Simulation summary

Compound	Space group	Case	Method	Electron affinity [eV]
MoS2	-	sheet	DFT-PBE	4.3
cubic NaBiSe2 (001)	#227	12.1 Å thin film	DFT (LDA)	3.7